Simulation summary

* trigonal InGaPSb (P3m1, trigonal): DFT-r2SCAN density of electronic states g(E) within roughly 0.2 eV on either side of the Fermi level 0.108 states/eV per atom
* tetragonal Ag4Cl3Br (I-42m, tetragonal): DFT-r2SCAN ⟨ε_∞⟩ 3.638, directionally averaged long-wavelength refractive index 1.907
* rock salt lead selenide (Fm-3m, cubic): DFT (LDA) (remark: doubtful: the gap is so narrow that the bands may be crossed or inverted) calculated E_gap 0.04 eV; vs experiment: band gap 0.26 eV (NaCl type, at L)
* tetragonal Cr2Ru5Ir (I4/mmm, tetragonal): PET-OMat-S (machine-learned potential) (remark: not the ground state; doubtful: the cell and its end members may not have kept one structure) ΔH_mix relative to CrIr3 (Pm-3m) and CrRu3 (Pm-3m) -15.48 meV atom⁻¹
* trigonal TaTi2SiC4 (P3m1, trigonal): PET-OMat-S (machine-learned potential) B_0 177 GPa
* tetragonal MgCdSn2As4 (I-4, tetragonal): PET-OMat-S (machine-learned potential) lowest zone-centre optic mode frequency (negative when imaginary) 46.64 cm⁻¹, average lattice thermal conductivity at 300 K 6.399 W m⁻¹ K⁻¹, lattice thermal conductivity perpendicular to the c axis at 300 K 6.428 W m⁻¹ K⁻¹, lattice thermal conductivity κ_L along c at 300 K 6.340 W m⁻¹ K⁻¹, orientation-averaged phonon thermal conductivity at 300 K for isotopically pure material 6.489 W m⁻¹ K⁻¹
* tetragonal RbTaAs2 (I-42d, tetragonal): rSCAN V/N 35.8 A^3/atom
* cubic MgZrIrIn (F-43m, cubic): DFT-r2SCAN lattice parameter a 6.597 Å, ρ_calc 9.777 g cm⁻³, nearest-neighbor distance averaged over all atoms 2.856 Å, minimum distance from Ir to its nearest neighbors 2.856 Å, d_max from Ir to its first coordination shell 2.856 Å
* Na2MoOF5 (I4mm): DFT-HSE06 net spin moment 0.11 μB/atom
* tetragonal tin carbide (P42/mnm, tetragonal): DFT-r2SCAN (remark: doubtful) ⟨ε_∞⟩ 8.880, directionally averaged long-wavelength refractive index 2.980
* orthorhombic Hf2ZrPb3 (Cmmm, orthorhombic): DFT-HSE06 V/N 23.6 A^3/atom
* C40 CrSi2 (P6222), -2.4% uniaxial strain along [0001]: mBJ calculated E_gap 0.53 eV; vs experiment: unstrained CrSi2 (C40 hexagonal, P6222): band gap 0.35 eV (indirect)